DFT results

Task: estimate the r2SCAN result for RhLa3Si3 (#12).
Answer: states at the Fermi level 0.45 per eV per atom

Q: What does r2SCAN+rVV10 give for HfMnTe4 (#10)?
A: The states at the Fermi level is 0.44 per eV per atom.

Task: estimate the r2SCAN result for AuRu3Y4 (#123).
Answer: states at the Fermi level 0.46 per eV per atom

Task: estimate the r2SCAN result for PdCo2NiTe6 (#146).
Answer: states at the Fermi level 0.49 per eV per atom

Q: What does r2SCAN give for Pt15Zn4Sn (P4/mmm)?
A: The states at the Fermi level is 0.80 per eV per atom.

Task: estimate the r2SCAN+rVV10 result for La4CSe3 (#13).
Answer: states at the Fermi level 0.41 per eV per atom

Q: What does r2SCAN give for AgCaO2 (#65)?
A: The states at the Fermi level is 0.20 per eV per atom.

Q: What does r2SCAN give for Pt6MoV (#12)?
A: The states at the Fermi level is 0.53 per eV per atom.

Q: What does r2SCAN give for MoW3V12 (#123)?
A: The states at the Fermi level is 1.20 per eV per atom.

Q: What does r2SCAN give for Cu4ZnSi (Cmcm)?
A: The states at the Fermi level is 0.32 per eV per atom.

Q: What does r2SCAN give for CrPt3O8 (#186)?
A: The states at the Fermi level is 0.14 per eV per atom.

Task: estimate the r2SCAN result for Fe3Co4Al (P4/mmm).
Answer: states at the Fermi level 0.18 per eV per atom

Task: estimate the r2SCAN result for Au5Pd6Zr (#65).
Answer: states at the Fermi level 0.34 per eV per atom

Task: estimate the r2SCAN result for Pd2MgY (#123).
Answer: states at the Fermi level 0.34 per eV per atom

Task: estimate the r2SCAN+rVV10 result for BaVSe3 (Cmc21).
Answer: states at the Fermi level 0.043 per eV per atom

Q: What does r2SCAN+rVV10 give for NbFe2Te3 (#11)?
A: The states at the Fermi level is 0.21 per eV per atom.

Task: estimate the r2SCAN result for ZnPdGd (#189).
Answer: states at the Fermi level 0.64 per eV per atom

Q: What does r2SCAN give for Fe3V2Nb (#123)?
A: The states at the Fermi level is 0.74 per eV per atom.

Task: estimate the r2SCAN result for RhCoZr2 (#26).
Answer: states at the Fermi level 0.47 per eV per atom

Task: estimate the r2SCAN result for NbTi2Y (#123).
Answer: states at the Fermi level 1.18 per eV per atom

Q: What does r2SCAN give for MgAg3Zn8 (P3m1)?
A: The states at the Fermi level is 0.20 per eV per atom.

Task: estimate the r2SCAN+rVV10 result for Te2Se (#164).
Answer: states at the Fermi level 0.29 per eV per atom

Q: What does r2SCAN+rVV10 give for C28H26FeN4O18 (#2)?
A: The states at the Fermi level is 0.11 per eV per atom.

Q: What does r2SCAN give for Ga2Ag2Sr (#139)?
A: The states at the Fermi level is 0.46 per eV per atom.